Computed values

crystal  system  functional  remark  partial charge of the attacked tungsten from Bader analysis [e]  Bader charge q(O) of the leaving atom [e]  Bader charge of the bromine from the molecule [e]  net Bader charge on the transferring H [e]
a-WO$_3$  reaction W-O + HBr → W-Br + H-O of one molecule with one W-O bond, pre-reaction complex at a representative 1.91 Å W–O bond, attacked W coordinated by 5 O, leaving O by 2 W at 108° to that bond  r2SCAN+rVV10  a learned potential made the glass; its cells are open ones, with large voids  2.98  -1.05  -0.30  0.32